First-principles data

HfMoTi2N4 (P4mm); DFT-PBEsol; bulk modulus B: 299 GPa